HISS gives interstitial H near the interface of SiO2 on 4H-SiC(11-20) (6.8 Å into the 4H-SiC from interface 1, bonded to 1 C + 1 Si at charge +1, bonded to 4 Si at charge -1) (remark: one site in one model; its depth differs with its charge; the same calculation in HSE06 missed its lab check) a transition level above valence band of 4H-SiC (+1/-1) of 2.17 eV.